A surface O atom (bonded to 3 Mg, and to Hf of the adsorbate; 0.1 Å above the adsorbate-free surface's top heavy atom) beside the adsorbed product of the step O-H* + Hf(NMe2)4 → O-Hf(NMe2)3* + HNMe2 on hydroxylated MgO(111) substrate with 13.1 × 10¹⁴ bridging OH groups/cm² (coverage 1.09 per nm²) was studied in r2SCAN+rVV10 (remark: the product may have lower forms), where its minimum O–Mg bond length equals 2.02 Å, its maximum O–Mg bond length equals 2.06 Å and its bond length between surface O and adsorbate Hf equals 1.99 Å.